{"compound": "FeIr2O6Pd", "space_group": "#65", "method": "r²SCAN+U", "cell volume per atom [Å^3/atom]": 11.2}
{"compound": "Ho2NiPt7", "space_group": "#139", "method": "DFT-r2SCAN", "cell volume per atom [Å^3/atom]": 16.2}
{"compound": "L21 AlFe2Ta", "method": "DFT-PBE", "cell volume per atom [Å^3/atom]": 12.9}
{"compound": "calcium ferrate(IV)", "space_group": "#14", "method": "PBE0", "cell volume per atom [Å^3/atom]": 10.6}
{"compound": "La3Cu4Sn4", "space_group": "Immm", "method": "DFT-r2SCAN", "cell volume per atom [Å^3/atom]": 22.9}
{"compound": "terbium disulfide", "space_group": "#14", "method": "DFT-r2SCAN", "cell volume per atom [Å^3/atom]": 20.3}
{"compound": "CsLuS4Sn", "space_group": "#12", "method": "r²SCAN+rVV10", "cell volume per atom [Å^3/atom]": 29.9}
{"compound": "RaSrI4", "space_group": "I41/amd", "method": "HSEsol", "cell volume per atom [Å^3/atom]": 45.0}
{"compound": "BeCoRe", "space_group": "#74", "method": "DFT-r2SCAN", "cell volume per atom [Å^3/atom]": 10.6}
{"compound": "Nb5C3Te4", "space_group": "P-3m1", "method": "DFT-PBE", "cell volume per atom [Å^3/atom]": 19.2}
{"compound": "CdS4Sc2", "space_group": "#227", "method": "r²SCAN+rVV10", "cell volume per atom [Å^3/atom]": 22.1}
{"compound": "AuBiCa2", "space_group": "#123", "method": "DFT-PBE", "cell volume per atom [Å^3/atom]": 27.5}